First-principles data

With r2SCAN+U, we obtain for Be2WMoO8 [P3221] a D$_{calc}$ of 4.11 g/cm³ and an energy relative to the most stable decomposition products of 27 meV atom⁻¹.